According to SevenNet-0 (machine-learned potential), CoMo15 (Pm-3m, cubic) (-0.75% uniaxial strain along [111]) has a strain energy of 0.063 meV/atom and a tension-positive uniaxial stress of -0.183 GPa.